PBE0-D3(BJ) run on gas-phase reaction SMe → S + Me finished: S-C bond length to the leaving ligand in the reactant = 1.782 Å, overall Wiberg-Mayer bond order between the leaving ligand and the rest of the complex = 1.08, compliance-based force constant of the bond that breaks = 316 N/m, Bader charge of the leaving ligand in the reactant = 0.02 e, vertical bond dissociation energy, electronic energy only = 354 kJ/mol